Calculated properties

PBEsol run on tetragonal FeGa4Al intermetallic (I4/mcm) finished: density of states N(E) averaged over approximately E_F ± 0.4 eV = 0.600 states/eV per atom, spin polarization ratio near the Fermi energy = -14.47 %, largest local magnetic moment (spin contribution) = 0.442 μB
HSE06 run on rhombohedral FH4Na5 (R-3m) finished: computed widest DOS gap near the Fermi level E_F = 4.786 eV, computed HOMO-LUMO gap = 4.786 eV